Computed values

A (100) slab of Co$_{3}$Pt$_{4}$Ni (space group I4/mmm) (film 5.7 angstroms in thickness) was studied in HISS, where its theoretical electronic band gap equals 0.0 eV. A (110) slab of Hf$_{2}$FePtSb$_{2}$ (space group I$\bar{4}$2d) (film 6.6 angstroms in thickness) was studied in vdW-DF-cx, where its E$_{vac}$ − E$_{F}$ equals 4.0 eV. Within rigid-ion Morse (force field), the (110) surface of ZrGeO4 (space group I41/amd) (4.7 Å film) is found to have a surface energy γ of 1.9 J/m². Within HISS, a (11-20) film of InAl2NAs2 (about 8 Å thick (on the ordered crystal's own axes)) is found to have an electron affinity χ of 4.0 eV. Within PBEsol, Ca-site Lu in CaCdPH (space group P6$_{3}$mc) (1-in-8 replacement) is found to have a theoretical largest energy gap near the Fermi level of 0.927 eV and a theoretical E$_{LUMO}$ − E$_{HOMO}$ of 0.000 eV. The (100) surface of PdAuAg4 (space group C2/m) (17.0 Å film) was studied in HSE12, where its theoretical electronic band gap equals 0.0 eV. A (010) slab of HfIn$_{2}$ (space group Cmmm) (film 6.7 angstroms in thickness) was studied in HSE06, where its theoretical electronic band gap equals 0.0 eV. A (110) slab of Rb$_{2}$TeO$_{2}$F$_{4}$ (space group C2/m) (film 10.4 angstroms in thickness) was studied in r²SCAN, where its ionization energy equals 6.0 eV.